Simulation summary

compound	symmetry	system	theory	remark	result
PtNi3Al6(11-20) slab	P3m1, #156	film 4.1 angstroms in thickness	r2SCAN	-	mean distance to the nearest neighbour 2.427 Å; distance between the film's outermost nuclei 2.190 Å; shortest distance between two atoms 2.376 Å
Gd6BiO12	R-3, #148	neutral O self-interstitial (O_i), calculated in a cell of 38 atoms	PBEsol	-	largest shift of a host atom 1.336 Å
two-layer pseudowollastonite (CaSiO3)	C2/c	Fe substituting for Si (site 1 of 2), 1 in 6	r2SCAN	-	substitution energy 5.81 eV
Mg4Pt3(0001) slab	R-3m, #166	film 7.1 angstroms in thickness	HSE06	doubtful	density of states within about 0.2 eV of the Fermi level 0.305 states/eV per atom
Ba2CaMoO6	C2/m, #12	-	PBEsol	-	calculated widest gap near the Fermi level 2.246 eV; calculated gap between filled and empty levels 2.246 eV
AgCuSn	F-43m	-	PBEsol	-	formation energy 0.04 eV/atom
ScZrRuGa	P4mm, #99	-	r2SCAN+rVV10	-	density of states within about 0.4 eV of the Fermi level 0.354 states/eV per atom
In3Al4P6As	Cm	B substituting for Al (site 3 of 4), 1 in 12	LC-ωPBE+SOC	-	calculated widest gap near the Fermi level 6.262 eV; calculated gap between filled and empty levels 6.262 eV
TaMo3Se6Te2	P-6m2, #187	-	r2SCAN	doubtful: it includes the strain energy of another functional's geometry	formation energy -0.60 eV/atom
MoRu5Co	P3m1, #156	Cu atom occupying a Ru lattice site (CuRu) (site 4 of 10), 10% Cu-doped	PBEsol+DMFT	-	largest lasting moment of a d shell in the paramagnet 0.510 μB; largest instantaneous moment of a d shell 1.762 μB
TaPt2	Pnma	(001) surface, 8.5 Å film	r2SCAN+D3(BJ)	-	density of states within about 0.2 eV of the Fermi level 0.462 states/eV per atom
TiSn3S2Se6	P3m1	neutral Ti-on-Sn antisite (site 2 of 3), 36-atom cell, from the pure elements	LDA	doubtful: it includes the strain energy of another functional's geometry	formation energy -1.88 eV
ordered Hf0.5Ti0.5Se1.5Te0.5	P3m1, #156	Bi atom occupying a Te lattice site (BiTe), sublattice concentration 1/4	LDA	-	density of states within about 0.4 eV of the Fermi level 0.456 states/eV per atom
La3NbO7	C222_1, #20	Hf atom occupying a Nb lattice site (HfNb), sublattice concentration 1/4	r2SCAN+D3(BJ)	-	substitution energy 0.40 eV
MgZr3	P4/mmm, #123	neutral Mg antisite on the Zr site (MgZr) (next to 12 Zr), magnesium-rich, 36 atoms/cell	PET-MAD-S 1.6 (machine-learned potential)	-	formation energy 0.35 eV
MgHfZn2(110) slab	Fm-3m, #225	film 9.1 angstroms in thickness	r2SCAN+SOC	-	work function 4.40 eV
TiSn2PtS8	P2/m, #10	neutral S vacancy (VS) (next to 2 Sn and 1 Ti), 24-atom supercell, referenced to the pure elements	HSE06+D3(BJ)	doubtful: it includes the strain energy of another functional's geometry	formation energy 2.16 eV
HfNb2Si2	P4/mbm	(100) surface, 3.4 Å film	HISS+SOC	doubtful: it includes the strain energy of another functional's geometry	surface energy 3.08 J/m2
ScFe4As2	P42/mnm	(100) surface, 3.5 Å film	r2SCAN	doubtful	surface energy 1.53 J/m2
Co2Pt2NiAl	C2/m, #12	-	r2SCAN+rVV10	-	net magnetic moment 0.78 μB/atom
V2ReMoS8	Pmm2, #25	neutral H at an interstitial site (H_i), calculated in a cell of 24 atoms	HSE06	-	density of states within about 0.4 eV of the Fermi level 0.127 states/eV per atom
Au3In4Sn2	I-4m2	neutral Au vacancy (next to 4 In and 4 Sn), 45-atom cell	PBEsol	-	density of states within about 0.4 eV of the Fermi level 0.381 states/eV per atom
Sr2Pd3Ge	R-3m, #166	neutral Ge antisite on the Pd site (GePd), calculated in a cell of 24 atoms	HSE06	-	density of states within about 0.4 eV of the Fermi level 0.342 states/eV per atom
CaNbB4(11-20) slab	P6/mmm, #191	film 4.6 angstroms in thickness	PBEsol	-	calculated band gap 0.00 eV